Relaxed structures from a DFT study of O3 adsorbed on bare TaC(100)

They can include metastable forms and reference structures, such as a clean host or a free molecule. Learned potentials proposed many of the starting structures, and made any amorphous part.

A slab (C52O3Ta52), relaxed in r2SCAN+rVV10 with the first 52 atoms held:
107
Lattice="11.3545 0 0 0 11.3545 0 0 0 24" pbc="T T F"
C 0 0 5
Ta 2.184 0.437 5
C 4.367 0.873 5
Ta 6.551 1.31 5
C 8.734 1.747 5
Ta 10.918 2.184 5
C 1.747 2.62 5
Ta 3.93 3.057 5
C 6.114 3.494 5
Ta 8.298 3.93 5
C 10.481 4.367 5
Ta 1.31 4.804 5
C 3.494 5.241 5
Ta 5.677 5.677 5
C 7.861 6.114 5
Ta 10.044 6.551 5
C 0.873 6.987 5
Ta 3.057 7.424 5
C 5.241 7.861 5
Ta 7.424 8.298 5
C 9.608 8.734 5
Ta 0.437 9.171 5
C 2.62 9.608 5
Ta 4.804 10.044 5
C 6.987 10.481 5
Ta 9.171 10.918 5
Ta 0 0 7.227
C 2.184 0.437 7.227
Ta 4.367 0.873 7.227
C 6.551 1.31 7.227
Ta 8.734 1.747 7.227
C 10.918 2.184 7.227
Ta 1.747 2.62 7.227
C 3.93 3.057 7.227
Ta 6.114 3.494 7.227
C 8.298 3.93 7.227
Ta 10.481 4.367 7.227
C 1.31 4.804 7.227
Ta 3.494 5.241 7.227
C 5.677 5.677 7.227
Ta 7.861 6.114 7.227
C 10.044 6.551 7.227
Ta 0.873 6.987 7.227
C 3.057 7.424 7.227
Ta 5.241 7.861 7.227
C 7.424 8.298 7.227
Ta 9.608 8.734 7.227
C 0.437 9.171 7.227
Ta 2.62 9.608 7.227
C 4.804 10.044 7.227
Ta 6.987 10.481 7.227
C 9.171 10.918 7.227
Ta 2.187 0.401 9.396
Ta 6.559 1.313 9.387
Ta 10.914 2.186 9.391
Ta 3.931 3.056 9.379
Ta 8.299 3.927 9.39
Ta 1.302 4.801 9.386
Ta 5.673 5.713 9.399
Ta 10.029 6.546 9.384
Ta 3.09 7.47 9.412
Ta 7.379 8.284 9.394
Ta 0.483 9.182 9.395
Ta 4.768 9.993 9.424
Ta 9.184 10.923 9.383
C 0.003 -0.001 9.482
C 4.372 0.866 9.473
C 8.734 1.745 9.475
C 1.751 2.612 9.474
C 6.11 3.501 9.473
C 10.48 4.368 9.475
C 3.488 5.245 9.471
C 7.857 6.114 9.482
C 0.875 6.987 9.471
C 5.239 7.859 9.494
C 9.607 8.735 9.473
C 2.62 9.608 9.494
C 6.983 10.48 9.473
Ta -0.001 0.003 11.545
Ta 4.379 0.885 11.531
Ta 8.734 1.75 11.538
Ta 1.749 2.622 11.532
Ta 6.112 3.494 11.532
Ta 10.481 4.364 11.538
Ta 3.481 5.228 11.53
Ta 7.862 6.113 11.545
Ta 0.861 6.976 11.53
Ta 9.609 8.735 11.526
Ta 6.999 10.492 11.531
C 3.033 7.39 11.629
C 4.827 10.076 11.639
C 2.188 0.444 11.697
C 6.554 1.312 11.714
C 10.921 2.182 11.719
C 3.929 3.057 11.707
C 8.294 3.931 11.718
C 1.306 4.802 11.714
C 5.67 5.673 11.719
C 10.037 6.551 11.71
C 7.431 8.305 11.697
C 0.435 9.163 11.718
C 9.177 10.916 11.709
Ta 5.236 7.856 11.795
Ta 2.62 9.604 11.792
O 4.958 8.108 13.719
O 2.958 9.443 13.718
O 4.205 9.148 14.366

A slab (C52O3Ta52), relaxed in r2SCAN+rVV10 with the first 52 atoms held:
107
Lattice="11.3545 0 0 0 11.3545 0 0 0 24" pbc="T T F"
C 0 0 5
Ta 2.184 0.437 5
C 4.367 0.873 5
Ta 6.551 1.31 5
C 8.734 1.747 5
Ta 10.918 2.184 5
C 1.747 2.62 5
Ta 3.93 3.057 5
C 6.114 3.494 5
Ta 8.298 3.93 5
C 10.481 4.367 5
Ta 1.31 4.804 5
C 3.494 5.241 5
Ta 5.677 5.677 5
C 7.861 6.114 5
Ta 10.044 6.551 5
C 0.873 6.987 5
Ta 3.057 7.424 5
C 5.241 7.861 5
Ta 7.424 8.298 5
C 9.608 8.734 5
Ta 0.437 9.171 5
C 2.62 9.608 5
Ta 4.804 10.044 5
C 6.987 10.481 5
Ta 9.171 10.918 5
Ta 0 0 7.227
C 2.184 0.437 7.227
Ta 4.367 0.873 7.227
C 6.551 1.31 7.227
Ta 8.734 1.747 7.227
C 10.918 2.184 7.227
Ta 1.747 2.62 7.227
C 3.93 3.057 7.227
Ta 6.114 3.494 7.227
C 8.298 3.93 7.227
Ta 10.481 4.367 7.227
C 1.31 4.804 7.227
Ta 3.494 5.241 7.227
C 5.677 5.677 7.227
Ta 7.861 6.114 7.227
C 10.044 6.551 7.227
Ta 0.873 6.987 7.227
C 3.057 7.424 7.227
Ta 5.241 7.861 7.227
C 7.424 8.298 7.227
Ta 9.608 8.734 7.227
C 0.437 9.171 7.227
Ta 2.62 9.608 7.227
C 4.804 10.044 7.227
Ta 6.987 10.481 7.227
C 9.171 10.918 7.227
Ta 2.125 0.425 9.402
Ta 6.557 1.319 9.386
Ta 10.929 2.125 9.391
Ta 3.936 3.062 9.391
Ta 8.293 3.944 9.382
Ta 1.317 4.789 9.383
Ta 5.669 5.672 9.39
Ta 10.029 6.621 9.392
Ta 3.054 7.419 9.384
Ta 7.48 8.311 9.395
Ta 0.373 9.207 9.415
Ta 4.803 10.043 9.385
Ta 9.239 10.872 9.418
C 4.359 0.868 9.478
C 8.738 1.74 9.481
C 1.746 2.615 9.476
C 6.116 3.492 9.476
C 10.481 4.371 9.47
C 3.491 5.244 9.476
C 7.86 6.117 9.478
C 0.871 6.992 9.48
C 5.25 7.865 9.478
C 9.608 8.739 9.472
C 2.612 9.603 9.482
C 6.999 10.488 9.485
C -0.001 11.351 9.519
Ta 4.375 0.873 11.534
Ta 8.736 1.758 11.539
Ta 1.75 2.63 11.539
Ta 6.111 3.494 11.538
Ta 10.48 4.372 11.526
Ta 3.495 5.244 11.538
Ta 7.856 6.111 11.538
Ta 0.868 6.985 11.539
Ta 5.243 7.862 11.535
Ta 2.622 9.594 11.542
Ta 6.989 10.484 11.542
C 10.909 2.221 11.637
C 2.195 0.437 11.662
C 6.554 1.31 11.703
C 3.931 3.051 11.716
C 8.301 3.934 11.705
C 1.304 4.801 11.705
C 5.676 5.68 11.711
C 10.047 6.533 11.686
C 3.056 7.419 11.704
C 7.405 8.298 11.686
C 0.461 9.136 11.671
C 4.806 10.046 11.712
C 9.174 10.939 11.711
Ta 0.023 0.023 12.082
Ta 9.586 8.7 12.147
O 0.002 0.825 13.854
O 9.524 8.617 13.868
O 0.327 10.755 13.888

A slab (C52O3Ta52), relaxed in rev-vdW-DF2 with the first 52 atoms held:
107
Lattice="11.3795 0 0 0 11.3795 0 0 0 24.0528" pbc="T T F"
C 0 0 5.011
Ta 2.189 0.438 5.011
C 4.377 0.875 5.011
Ta 6.565 1.313 5.011
C 8.753 1.751 5.011
Ta 10.942 2.189 5.011
C 1.751 2.626 5.011
Ta 3.939 3.064 5.011
C 6.128 3.502 5.011
Ta 8.316 3.939 5.011
C 10.504 4.377 5.011
Ta 1.313 4.815 5.011
C 3.502 5.253 5.011
Ta 5.69 5.69 5.011
C 7.878 6.128 5.011
Ta 10.066 6.565 5.011
C 0.875 7.002 5.011
Ta 3.064 7.44 5.011
C 5.253 7.878 5.011
Ta 7.44 8.316 5.011
C 9.629 8.753 5.011
Ta 0.438 9.191 5.011
C 2.626 9.629 5.011
Ta 4.815 10.066 5.011
C 7.002 10.504 5.011
Ta 9.191 10.942 5.011
Ta 0 0 7.243
C 2.189 0.438 7.243
Ta 4.377 0.875 7.243
C 6.565 1.313 7.243
Ta 8.753 1.751 7.243
C 10.942 2.189 7.243
Ta 1.751 2.626 7.243
C 3.939 3.064 7.243
Ta 6.128 3.502 7.243
C 8.316 3.939 7.243
Ta 10.504 4.377 7.243
C 1.313 4.815 7.243
Ta 3.502 5.253 7.243
C 5.69 5.69 7.243
Ta 7.878 6.128 7.243
C 10.066 6.565 7.243
Ta 0.875 7.002 7.243
C 3.064 7.44 7.243
Ta 5.253 7.878 7.243
C 7.44 8.316 7.243
Ta 9.629 8.753 7.243
C 0.438 9.191 7.243
Ta 2.626 9.629 7.243
C 4.815 10.066 7.243
Ta 7.002 10.504 7.243
C 9.191 10.942 7.243
Ta 2.193 0.403 9.421
Ta 6.572 1.316 9.41
Ta 10.94 2.191 9.413
Ta 3.94 3.063 9.403
Ta 8.317 3.936 9.413
Ta 1.306 4.811 9.409
Ta 5.684 5.723 9.422
Ta 10.054 6.562 9.408
Ta 3.095 7.486 9.44
Ta 7.399 8.304 9.419
Ta 0.479 9.201 9.419
Ta 4.781 10.018 9.447
Ta 9.203 10.945 9.408
C 0.003 -0.001 9.502
C 4.382 0.869 9.491
C 8.754 1.75 9.495
C 1.754 2.618 9.493
C 6.124 3.509 9.493
C 10.503 4.377 9.495
C 3.496 5.256 9.49
C 7.874 6.127 9.502
C 0.877 7.002 9.491
C 5.251 7.876 9.511
C 9.628 8.754 9.492
C 2.626 9.629 9.511
C 7 10.504 9.492
Ta -0.001 0.003 11.574
Ta 4.39 0.888 11.559
Ta 8.754 1.754 11.567
Ta 1.752 2.625 11.561
Ta 6.126 3.503 11.561
Ta 10.503 4.373 11.567
Ta 3.488 5.239 11.559
Ta 7.88 6.125 11.574
Ta 0.863 6.99 11.559
Ta 9.629 8.754 11.556
Ta 7.014 10.517 11.559
C 2.193 0.446 11.724
C 6.569 1.315 11.736
C 10.945 2.187 11.741
C 3.938 3.063 11.732
C 8.313 3.94 11.74
C 1.309 4.812 11.736
C 5.683 5.684 11.737
C 10.059 6.566 11.734
C 3.038 7.405 11.665
C 7.447 8.323 11.723
C 0.433 9.183 11.736
C 4.84 10.101 11.668
C 9.198 10.941 11.733
Ta 5.247 7.876 11.814
Ta 2.627 9.625 11.812
O 4.988 8.104 13.745
O 2.938 9.474 13.744
O 4.121 9.028 14.467

A slab (C52O3Ta52), relaxed in vdW-DF2 with the first 52 atoms held:
107
Lattice="11.6168 0 0 0 11.6168 0 0 0 24.5544" pbc="T T F"
C 0 0 5.115
Ta 2.235 0.447 5.115
C 4.468 0.893 5.115
Ta 6.702 1.34 5.115
C 8.936 1.787 5.115
Ta 11.17 2.235 5.115
C 1.787 2.68 5.115
Ta 4.021 3.128 5.115
C 6.255 3.575 5.115
Ta 8.49 4.021 5.115
C 10.723 4.468 5.115
Ta 1.34 4.915 5.115
C 3.575 5.362 5.115
Ta 5.808 5.808 5.115
C 8.043 6.255 5.115
Ta 10.276 6.702 5.115
C 0.893 7.148 5.115
Ta 3.128 7.596 5.115
C 5.362 8.043 5.115
Ta 7.596 8.49 5.115
C 9.83 8.936 5.115
Ta 0.447 9.383 5.115
C 2.68 9.83 5.115
Ta 4.915 10.276 5.115
C 7.148 10.723 5.115
Ta 9.383 11.17 5.115
Ta 0 0 7.394
C 2.235 0.447 7.394
Ta 4.468 0.893 7.394
C 6.702 1.34 7.394
Ta 8.936 1.787 7.394
C 11.17 2.235 7.394
Ta 1.787 2.68 7.394
C 4.021 3.128 7.394
Ta 6.255 3.575 7.394
C 8.49 4.021 7.394
Ta 10.723 4.468 7.394
C 1.34 4.915 7.394
Ta 3.575 5.362 7.394
C 5.808 5.808 7.394
Ta 8.043 6.255 7.394
C 10.276 6.702 7.394
Ta 0.893 7.148 7.394
C 3.128 7.596 7.394
Ta 5.362 8.043 7.394
C 7.596 8.49 7.394
Ta 9.83 8.936 7.394
C 0.447 9.383 7.394
Ta 2.68 9.83 7.394
C 4.915 10.276 7.394
Ta 7.148 10.723 7.394
C 9.383 11.17 7.394
Ta 2.247 0.386 9.612
Ta 6.706 1.336 9.594
Ta 11.164 2.245 9.598
Ta 4.021 3.127 9.589
Ta 8.495 4.008 9.597
Ta 1.332 4.923 9.594
Ta 5.794 5.876 9.61
Ta 10.263 6.701 9.593
Ta 3.186 7.667 9.637
Ta 7.511 8.472 9.606
Ta 0.536 9.398 9.616
Ta 4.856 10.196 9.639
Ta 9.4 11.176 9.596
C 0.004 -0.001 9.714
C 4.473 0.883 9.72
C 8.931 1.782 9.717
C 1.792 2.676 9.712
C 6.249 3.584 9.717
C 10.725 4.473 9.717
C 3.569 5.37 9.719
C 8.04 6.254 9.718
C 0.901 7.153 9.719
C 5.357 8.044 9.69
C 9.83 8.937 9.713
C 2.686 9.829 9.736
C 7.14 10.719 9.725
Ta 11.61 0.017 11.812
Ta 4.468 0.893 11.816
Ta 8.926 1.79 11.816
Ta 1.793 2.688 11.806
Ta 6.248 3.575 11.81
Ta 10.726 4.465 11.816
Ta 3.573 5.372 11.816
Ta 8.05 6.244 11.814
Ta 0.897 7.144 11.815
Ta 9.823 8.934 11.8
Ta 7.149 10.719 11.818
C 2.23 0.483 11.909
C 0.449 9.387 11.94
C 6.702 1.334 11.972
C 11.172 2.238 11.979
C 4.021 3.126 11.976
C 8.487 4.02 11.977
C 1.339 4.918 11.968
C 5.812 5.789 11.958
C 10.277 6.711 11.973
C 3.12 7.557 11.957
C 7.612 8.492 11.961
C 4.899 10.289 11.993
C 9.381 11.162 11.972
Ta 2.644 9.847 12.444
Ta 5.41 8.01 12.486
O 5.505 7.953 14.239
O 2.376 10.647 14.238
O 2.622 9.133 14.28

A slab (C52O3Ta52), relaxed in rev-vdW-DF2 with the first 52 atoms held:
107
Lattice="11.3795 0 0 0 11.3795 0 0 0 24.0528" pbc="T T F"
C 0 0 5.011
Ta 2.189 0.438 5.011
C 4.377 0.875 5.011
Ta 6.565 1.313 5.011
C 8.753 1.751 5.011
Ta 10.942 2.189 5.011
C 1.751 2.626 5.011
Ta 3.939 3.064 5.011
C 6.128 3.502 5.011
Ta 8.316 3.939 5.011
C 10.504 4.377 5.011
Ta 1.313 4.815 5.011
C 3.502 5.253 5.011
Ta 5.69 5.69 5.011
C 7.878 6.128 5.011
Ta 10.066 6.565 5.011
C 0.875 7.002 5.011
Ta 3.064 7.44 5.011
C 5.253 7.878 5.011
Ta 7.44 8.316 5.011
C 9.629 8.753 5.011
Ta 0.438 9.191 5.011
C 2.626 9.629 5.011
Ta 4.815 10.066 5.011
C 7.002 10.504 5.011
Ta 9.191 10.942 5.011
Ta 0 0 7.243
C 2.189 0.438 7.243
Ta 4.377 0.875 7.243
C 6.565 1.313 7.243
Ta 8.753 1.751 7.243
C 10.942 2.189 7.243
Ta 1.751 2.626 7.243
C 3.939 3.064 7.243
Ta 6.128 3.502 7.243
C 8.316 3.939 7.243
Ta 10.504 4.377 7.243
C 1.313 4.815 7.243
Ta 3.502 5.253 7.243
C 5.69 5.69 7.243
Ta 7.878 6.128 7.243
C 10.066 6.565 7.243
Ta 0.875 7.002 7.243
C 3.064 7.44 7.243
Ta 5.253 7.878 7.243
C 7.44 8.316 7.243
Ta 9.629 8.753 7.243
C 0.438 9.191 7.243
Ta 2.626 9.629 7.243
C 4.815 10.066 7.243
Ta 7.002 10.504 7.243
C 9.191 10.942 7.243
Ta 2.13 0.425 9.42
Ta 6.568 1.326 9.405
Ta 10.959 2.118 9.417
Ta 3.948 3.066 9.415
Ta 8.303 3.986 9.416
Ta 1.314 4.801 9.405
Ta 5.72 5.693 9.416
Ta 10.038 6.59 9.421
Ta 3.067 7.435 9.405
Ta 7.463 8.292 9.425
Ta 0.398 9.246 9.425
Ta 4.807 10.077 9.407
Ta 9.254 10.919 9.425
C 4.367 0.876 9.498
C 8.755 1.753 9.502
C 1.754 2.623 9.499
C 6.13 3.503 9.504
C 10.507 4.369 9.489
C 3.507 5.255 9.496
C 7.882 6.134 9.54
C 0.873 7.006 9.492
C 5.254 7.885 9.489
C 9.626 8.752 9.538
C 2.618 9.623 9.501
C 7.009 10.508 9.493
C 11.376 11.374 9.498
Ta 4.376 0.878 11.565
Ta 8.761 1.749 11.563
Ta 1.754 2.621 11.569
Ta 6.132 3.507 11.577
Ta 10.517 4.368 11.553
Ta 3.502 5.253 11.562
C 10.117 6.529 11.609
Ta 0.89 6.99 11.553
Ta 5.239 7.892 11.556
C 7.389 8.353 11.609
Ta 2.619 9.629 11.567
Ta 6.988 10.52 11.555
C 2.201 0.438 11.717
C 6.566 1.324 11.728
C 10.94 2.193 11.715
C 3.943 3.064 11.735
C 8.33 3.943 11.743
C 1.317 4.81 11.731
C 3.061 7.44 11.721
C 0.437 9.167 11.741
C 4.809 10.073 11.733
C 9.169 10.935 11.742
C 5.69 5.703 11.751
Ta 7.884 6.143 11.805
Ta 9.615 8.731 11.793
Ta 0.001 0.001 12.182
O 8.351 6.839 13.628
O 9.149 8.034 13.632
O 0.023 0.033 13.921

A slab (C52O3Ta52), relaxed in vdW-DF2 with the first 52 atoms held:
107
Lattice="11.6168 0 0 0 11.6168 0 0 0 24.5544" pbc="T T F"
C 0 0 5.115
Ta 2.235 0.447 5.115
C 4.468 0.893 5.115
Ta 6.702 1.34 5.115
C 8.936 1.787 5.115
Ta 11.17 2.235 5.115
C 1.787 2.68 5.115
Ta 4.021 3.128 5.115
C 6.255 3.575 5.115
Ta 8.49 4.021 5.115
C 10.723 4.468 5.115
Ta 1.34 4.915 5.115
C 3.575 5.362 5.115
Ta 5.808 5.808 5.115
C 8.043 6.255 5.115
Ta 10.276 6.702 5.115
C 0.893 7.148 5.115
Ta 3.128 7.596 5.115
C 5.362 8.043 5.115
Ta 7.596 8.49 5.115
C 9.83 8.936 5.115
Ta 0.447 9.383 5.115
C 2.68 9.83 5.115
Ta 4.915 10.276 5.115
C 7.148 10.723 5.115
Ta 9.383 11.17 5.115
Ta 0 0 7.394
C 2.235 0.447 7.394
Ta 4.468 0.893 7.394
C 6.702 1.34 7.394
Ta 8.936 1.787 7.394
C 11.17 2.235 7.394
Ta 1.787 2.68 7.394
C 4.021 3.128 7.394
Ta 6.255 3.575 7.394
C 8.49 4.021 7.394
Ta 10.723 4.468 7.394
C 1.34 4.915 7.394
Ta 3.575 5.362 7.394
C 5.808 5.808 7.394
Ta 8.043 6.255 7.394
C 10.276 6.702 7.394
Ta 0.893 7.148 7.394
C 3.128 7.596 7.394
Ta 5.362 8.043 7.394
C 7.596 8.49 7.394
Ta 9.83 8.936 7.394
C 0.447 9.383 7.394
Ta 2.68 9.83 7.394
C 4.915 10.276 7.394
Ta 7.148 10.723 7.394
C 9.383 11.17 7.394
Ta 2.162 0.43 9.611
Ta 6.72 1.352 9.59
Ta 11.189 2.141 9.612
Ta 4.022 3.128 9.598
Ta 8.47 4.114 9.613
Ta 1.323 4.904 9.59
Ta 5.88 5.826 9.612
Ta 10.197 6.761 9.627
Ta 3.127 7.59 9.593
Ta 7.663 8.434 9.631
Ta 0.38 9.439 9.632
Ta 4.916 10.282 9.593
Ta 9.462 11.112 9.628
C 4.461 0.888 9.718
C 8.938 1.787 9.717
C 1.786 2.682 9.719
C 6.256 3.573 9.72
C 10.722 4.468 9.717
C 3.581 5.368 9.718
C 8.05 6.269 9.695
C 0.884 7.151 9.729
C 5.371 8.053 9.725
C 9.829 8.935 9.7
C 2.672 9.82 9.725
C 7.158 10.721 9.728
C 11.61 11.604 9.694
Ta 4.465 0.884 11.809
Ta 8.947 1.78 11.812
Ta 1.793 2.692 11.815
Ta 6.25 3.564 11.816
Ta 10.713 4.475 11.812
Ta 3.578 5.372 11.81
Ta 0.884 7.145 11.82
Ta 5.375 8.052 11.821
Ta 2.668 9.821 11.821
Ta 7.157 10.727 11.82
C 2.255 0.45 11.962
C 6.705 1.341 11.961
C 11.165 2.251 11.958
C 4.021 3.128 11.965
C 8.495 4.006 11.959
C 1.337 4.914 11.961
C 5.789 5.806 11.963
C 10.296 6.68 11.984
C 3.126 7.593 11.964
C 7.567 8.502 11.983
C 0.475 9.372 11.981
C 4.917 10.28 11.964
C 9.364 11.193 11.983
Ta 0.033 0.043 12.494
Ta 8.011 6.213 12.494
Ta 9.83 8.938 12.464
O 0.085 0.119 14.245
O 7.961 6.14 14.245
O 9.829 8.936 14.216
